Computed values

| Formula | Symmetry | Case | Theory | Result |
|---|---|---|---|---|
| In2Ga3As4Bi | I-4m2 | - | optB88-vdW | density of electronic states g(E) within roughly 0.2 eV on either side of the Fermi level 0.098 states/eV per atom |
| AlB2P3 | P3m1 | at 4 gigapascals | r²SCAN+D3(BJ)-ATM | calculated electronic band gap 0.27 eV |